At the HSE06 level, a Ga-site vacancy close to the interface of SiO$_{2}$ on the polar Al$_{0.25}$Ga$_{0.75}$N faces (Al$_{0.25}$Ga$_{0.75}$N side of interface 1 (metal face (0001), against SiO$_{2}$), 3.2 Å deep, coordinated by 4 N) (remark: one site in one model; a broken-symmetry spin state; this method missed its lab check) shows a (+1/0) charge transition level above the VBM of Al$_{0.25}$Ga$_{0.75}$N of 0.93 eV, an E$_{CBM}$(Al$_{0.25}$Ga$_{0.75}$N) − ε(+1/0) of 2.79 eV, a (+1/0) charge transition level above the VBM of amorphous SiO$_{2}$ of 1.87 eV and a CTL (+1/0) depth below the a-SiO$_{2}$ CBM of 5.60 eV.